Q: What does r²SCAN give for the (100) surface of Cd2ZnS3 (space group C2) (12.0 Å film)?
A: The IP is 6.29 eV.

Task: estimate the LDA result for a lanthanum aluminium oxide(100) slab (space group I4/mcm) (10.8 Å thick layer).
Answer: IP 6.49 eV